Calculated properties

Crystal; Functional; Remark; Result
a single Al adatom on Cu(110) under 1.5% of biaxial tension; transition-state theory on PBEsol with r2SCAN+rVV10's prefactor; "not checked against measurements; the prefactor is assumed, and may be tenfold off"; "Γex per path for adatom exchange with a surface atom at 25 °C 5.9e+08 s⁻¹; Γex per path for adatom exchange with a surface atom at 100 °C 3.4e+09 s⁻¹; Γex per path for adatom exchange with a surface atom at 250 °C 2.4e+10 s⁻¹; Γex per path for adatom exchange with a surface atom at 400 °C 7.3e+10 s⁻¹"
one Al adatom on the Au(111) surface biaxially compressed by 3%; transition-state theory on RPBE with r2SCAN+rVV10's prefactor; "not checked against measurements; the prefactor is assumed, and may be tenfold off; only a scale, as the barrier is under 3 kT"; "Γex per path for adatom exchange with a surface atom at 250 °C 2.2e+11 s⁻¹; Γex per path for adatom exchange with a surface atom at 400 °C 4.1e+11 s⁻¹"
isolated Ir adatom on Zr(0001); transition-state theory on r2SCAN+rVV10 with PBEsol's prefactor; "this method missed its lab check on barriers; the adatom is metastable, as it's lower once it enters or rearranges the surface; probably depends on the cell's size; the slab's magnetism may be an artefact; the prefactor is assumed, and may be tenfold off"; "Γex per path for adatom exchange with a surface atom at 25 °C 3.4e-07 s⁻¹; Γex per path for adatom exchange with a surface atom at 100 °C 0.0021 s⁻¹; Γex per path for adatom exchange with a surface atom at 250 °C 45 s⁻¹; Γex per path for adatom exchange with a surface atom at 400 °C 11000 s⁻¹"
isolated Cr adatom on Al(110); transition-state theory on PBEsol with r2SCAN+rVV10's prefactor; "the same calculation in r2SCAN+rVV10 missed its lab check on barriers; the adatom is metastable, as it's lower once it enters or rearranges the surface; the prefactor is assumed, and may be tenfold off"; "Γex per path for adatom exchange with a surface atom at 25 °C 2.7e+08 s⁻¹; Γex per path for adatom exchange with a surface atom at 100 °C 1.8e+09 s⁻¹; Γex per path for adatom exchange with a surface atom at 250 °C 1.6e+10 s⁻¹; Γex per path for adatom exchange with a surface atom at 400 °C 5.1e+10 s⁻¹"